First-principles data

pristine Co(0001), surface Co atom (bonded to 9 Co, and to Br of the adsorbate; 0.1 Å above the adsorbate-free surface's top heavy atom; one of 3 alike) beside reacted HBr (split into Br (on Co) and H (on Co)), coverage 1.19 × 10¹⁴ cm⁻² by r2SCAN+rVV10 (remark: other products may be lower) -> minimum Co–Co bond length 2.41 angstrom, largest bond length d(Co–Co) 2.55 angstrom, Co–Br(ads) bond length 2.47 angstrom